Calculated properties

According to r2SCAN meta-GGA, Fe$_{5}$Ge$_{2}$As$_{2}$ (P4$_{2}$/m, #84) has a magnetic moment of 0.0 μB per atom.
At the HSE06 hybrid DFT level, BeGeO$_{3}$ (R-3c, #167) shows a magnetic moment of 0.0 μB per atom.
According to r²SCAN+rVV10, NiPdF8 (C2) has a magnetic moment of 0.0 μB per atom.
According to r2SCAN meta-GGA, Zr$_{4}$Hg$_{2}$C$_{3}$ (P-3m1, #164) has a magnetic moment of 0.0 μB per atom.
At the r2SCAN meta-GGA level, Be4Sb2Te3 (P-4m2) shows a magnetic moment of 0.0 μB per atom.
At the r²SCAN+rVV10 level, Sr$_{2}$Ta$_{2}$O$_{7}$ (Cmc2$_{1}$, #36) shows a magnetic moment of 0.0 μB per atom.
According to r2SCAN meta-GGA, Mg2Ni2Al (I4/mmm) has a magnetic moment of 0.0 μB per atom.
According to r2SCAN meta-GGA, Rb3Bi2V3O12 (C2/c) has a magnetic moment of 0.0 μB per atom.
At the HSE06 hybrid DFT level, UB$_{4}$O$_{8}$ (C2/c, #15) (remark: the magnetic order is undecided) shows a magnetic moment of 0.0 μB per atom.
At the r²SCAN+rVV10 level, Tl13Sb5O2 (P-1) shows a magnetic moment of 0.0 μB per atom.
At the r2SCAN meta-GGA level, Al3HS4 (C2) shows a magnetic moment of 0.0 μB per atom.
At the r²SCAN+rVV10 level, Cu$_{2}$HfI$_{6}$ (P-1, #2) shows a magnetic moment of 0.0 μB per atom.